| crystal | symmetry | system | theory | remark | result |
|---|---|---|---|---|---|
| added helium atom in amorphous Ru₅₀Ta₅₀ | - | in one cell, at the highest saddle of the easiest endless path, with nearby atoms Ta 2.00, Ta 2.01, Ta 2.25, Ta 2.36, Ta 2.53 Å away, without zero-point energy | RPBE on rescaled r2SCAN geometries | not checked against measurements; for H in metallic glasses such barriers are mostly above the measured ones; a learned potential made the glass | apparent activation energy of He permeation per atom, gas-phase reference 4.20 eV; activation energy of the diffusion coefficient 1.24 eV |
| the product complex of the gas-phase silylation Cu(dmap)2 + SiHCl3 → Cu(SiCl3)(dmap) + Hdmap | - | doublet; Hdmap: 1-dimethylamino-2-propanol, dmap: 1-dimethylamino-2-propoxide | PW6B95-D3(BJ)//ωB97X-D3(BJ) | not checked against measurements | H(298 K) − ΣH(free reactants, 298 K) -35.4 kJ/mol |
| intermetallic OsAl | Pm3̄m, no. 221 | Al-site Zr, chemical-potential range limited by precipitation of the pure elements or by vacancies forming spontaneously, without other compounds as competing phases | r2SCAN | not checked against measurements | Zr impurity formation energy in the Os-rich limit, referenced to bulk Zr -0.97 eV; Zr impurity formation energy in the Al-rich limit, referenced to bulk Zr -0.08 eV |
| Ni₂Si (nickel silicide) | Pnma, no. 62 | interstitial S atom, H₂S and H₂ partial pressures of 1 bar each, compound formation neglected | r2SCAN+rVV10 on rescaled r2SCAN geometries | not checked against measurements; the small cell strains the interstitial, raising its energy | log10 of the sulfur solubility (atoms per host atom) at 100 °C -64.2; log10 of the sulfur solubility (atoms per host atom) at 400 °C -36.9; log10 of the sulfur solubility (atoms per host atom) at 800 °C -24.1 |